DFT results

Task: estimate the GGA-PBEsol result for CaSc2Zn9 in C2/m.
Answer: theoretical band gap 0.00 eV